{"formula": "LaCu2Cd9", "sg": "I41/amd", "xc": "DFT-r2SCAN", "formation energy from the elements [eV/atom]": -0.17}
{"formula": "InNaTe2", "sg": "I-42d, no. 122", "xc": "DFT-r2SCAN", "formation energy from the elements [eV/atom]": -0.75}
{"formula": "Cu2BeGeS4", "sg": "I-4", "xc": "r2SCANh", "formation energy from the elements [eV/atom]": -0.66}
{"formula": "CdMgP4Sn2", "sg": "I-4, no. 82", "xc": "r2SCAN+rVV10", "formation energy from the elements [eV/atom]": -0.28}
{"formula": "CuGaO2", "sg": "Pna21", "xc": "r2SCAN+rVV10", "formation energy from the elements [eV/atom]": -1.37}
{"formula": "Cd5OS4", "sg": "I-4m2, no. 119", "xc": "r2SCAN+D4", "formation energy from the elements [eV/atom]": -0.86}
{"formula": "Ge3In3Ni5Rh", "sg": "Pmm2, no. 25", "xc": "DFT-r2SCAN", "formation energy from the elements [eV/atom]": -0.19}
{"formula": "CoGe4Mn", "sg": "I4/m, no. 87", "xc": "DFT-r2SCAN", "formation energy from the elements [eV/atom]": 0.04}